Calculated properties

Calculations on an ordered monolayer of the phosphonic acid C6H7O3P (R-PO(OH)2 → RPO3H* + ½ H2, R = phenyl) on pristine Ag(111) with rev-vdW-DF2 (remark: not checked against measurements; a small difference, which magnifies errors) yield a reaction energy per additional molecule as coverage goes from 3.47 to 3.97 nm⁻² (negative if favourable) of -2.1 eV and a reaction energy per additional molecule as coverage goes from 3.97 to 4.63 nm⁻² (negative if favourable) of -1.8 eV.

With r2SCAN, we obtain for Ru substituting for Sc at the Σ11 (113)[1-10] symmetric tilt grain boundary in L12 Al3Sc (one solute atom per 1.11 nm²) (remark: not checked against measurements) a segregation energy at the most stable site, relative to a substitutional site in bulk Al$_3$Sc (negative = favorable segregation) of -1.17 eV.

Calculations on a C atom (bonded to 3 H and Al, and to Ge of the surface) of intact adsorbed AlMe3 on bare Ge(100), with buckled dimers (p(2×2)) (coverage 0.78 per nm²) with PBEsol ΔSCF on r2SCAN+rVV10 geometries (remark: its lab check passed, but had no case like this; at best metastable, as a reacted form is lower) yield a binding energy E$_b$ of the carbon 1s level with respect to the vacuum level of the surface without adsorbates (calibrated to one measured line) of 289.28 eV.

With HSE06, we obtain for a near-interface H interstitial at SiO$_2$ on GaN(1$\bar{1}$00) (0.1 Å into the amorphous SiO2 from interface 1, bonded to 1 N at charge +1, bonded to 1 N at charge -1) (remark: one site in one model; the H stays a proton, with its electrons on the stack's own atoms; its depth differs with its charge; this method missed its lab check; includes rebonding) a vertical transition level relative to the valence band maximum of GaN, q = 0 → +1 of 1.59 eV, an E$_{relax}$ after vertical transition (0 → +1) of 1.31 eV and a mass-weighted displacement ΔQ between charge states +1 and 0 of 13.3 amu^½ Å.

Calculations on polar orthorhombic (Pca21) HfO$_2$ with Mg on 6.25% of the cation sites and compensating vacancies on 3.12% of the O sites ((001) film at -2% biaxial strain, one quasi-random Hf30Mg2O62 cell) with r2SCAN+rVV10 yield an effective coordination number of magnesium of 5.2, an average bond length l$_{av}$ of Mg of 2.055 Å, an effective coordination number of hafnium of 6.7, an average bond length l$_{av}$ of Hf of 2.110 Å, an effective coordination number of oxygen of 3.4 and an average bond length l$_{av}$ of O of 2.106 Å.

Calculations on O vacancy with added H near the amorphous ZrO$_2$/amorphous Al$_2$O$_3$ interface (0.1 Å into the amorphous Al2O3 from interface 1) with HSE06 (remark: one site in one model; the glass itself may hold the carrier; includes a wider rearrangement of the stack; this method missed its lab check) yield a 0/-1 trap level above the valence band edge of amorphous ZrO$_2$ of 4.62 eV.

With HSE06, we obtain for a Ga-for-Hf substitution next to a N-for-O substitution in ordered Hf$_{0.5}$Zr$_{0.5}$O$_2$ (Pc) (polar orthorhombic phase, Hf and Zr in alternate (001) planes, charge +3, spin 1/2, on the O site with 1 Hf and 2 Zr at a mean 2.11 Å, about C1 symmetry, nucleus: Zr with 7 O at 2.03 to 2.36 Å, 3.31 Å from the atom with the most spin) a quadrupolar coupling constant of ⁹¹Zr of -51.0 MHz, a η$_{EFG}$ of 0.21, an atomic spin population (Voronoi partitioning) of 0.010 electrons, a PAW-sphere s spin population of the atom of 0.002 electrons, an atomic p spin population ρ$_p$ (PAW sphere) of 0.001 electrons and a d contribution to the site's PAW-sphere spin magnetisation of 0.006 electrons.

With r2SCAN+rVV10, we obtain for a loss peak (mostly the rock of CH3 bonded to N) in the infrared difference spectrum (after less before, reacting groups only, field normal to the surface, 20 cm-1 line width) of the step NMe2* → NMe* + CH3* (earlier: NMe2 is adsorbed alone) on bare Mo(110) (1.1 nm² cell) (remark: not checked against measurements; the product may have lower forms) an IR band strength lost per cell, taken as that of one line with the same peak amplitude of 5.9 km/mol.

Calculations on interstitial C near the a-Al$_2$O$_3$/a-InGa$_3$Zn$_2$O$_8$ interface (0.8 Å into the amorphous InGa3Zn2O8 from interface 2, bonded to 1 Ga + 2 O at charge +2, bonded to 1 Ga + 1 In + 1 O at charge 0) with HSE06 (remark: one site in one model; one charge is only metastable; the glass itself may hold the carrier; this method missed its lab check; includes rebonding) yield a Franck–Condon (vertical) transition level from charge 0 to +1, above E$_v$ of a-InGa$_3$Zn$_2$O$_8$ of 1.39 eV, an E$_{relax}$ after vertical transition (0 → +1) of 1.55 eV and a mass-weighted displacement ΔQ between charge states +1 and 0 of 11.2 amu^½ Å.

With DD-r2SCAN, we obtain for a Pt-for-Al substitution in 2H-aluminum nitride (net spin 2 μB at charge -1 and 1 μB at charge -2) (remark: such values missed their lab check) a lattice relaxation energy in charge state -1, starting from the relaxed structure of charge state -2 of 0.91 eV, a Huang-Rhys parameter for charge state -1, from the relaxed geometry of charge state -2 of 45, an effective vibrational energy ħΩ of the charge -1 state along the -1/-2 configuration coordinate of 17 meV, a lattice relaxation energy in charge state -2, starting from the relaxed structure of charge state -1 of 0.79 eV, a Huang-Rhys parameter for charge state -2, from the relaxed geometry of charge state -1 of 37 and an effective vibrational energy ħΩ of the charge -2 state along the -1/-2 configuration coordinate of 17 meV.

With PBEsol, we obtain for randomly distributed Ge_Al substitutional defects in RuAl (ruthenium aluminide) (Pm$\bar{3}$m) (25.0 per 100 lattice sites, or 50% of the Al sites) a typical Al–Al nearest-neighbor distance of 2.92 Å, a typical shortest Al–Ge distance for each Al atom of 2.96 Å, a typical shortest Al–Ru distance for each Al atom of 2.56 Å, a typical Ge–Ge nearest-neighbor distance of 3.01 Å, a typical shortest Ge–Ru distance for each Ge atom of 2.53 Å and a typical Ru–Ru nearest-neighbor distance of 2.93 Å.

With PBEsol ΔSCF on r2SCAN+rVV10 geometries, we obtain for a surface Zr atom (bonded to 6 O, and to C of the adsorbate; 1.2 Å below the adsorbate-free surface's top heavy atom) beside intact adsorbed 1,3-dimethylimidazol-2-ylidene on hydroxylated ($\bar{1}$11) surface of monoclinic ZrO$_2$ with 4.5 bridging OH groups per nm² (coverage 0.75 per nm²) (remark: its lab check passed, but had no case like this; a bond of the surface opens; less sure for a transition metal in a compound) a ΔE$_B$(Zr 3d5/2) relative to the substrate line of 0.10 eV.